Computed values

rhombohedral HfSiC2 in R3m, No. 160; LDA (VWN); calculated band gap: 1.2 eV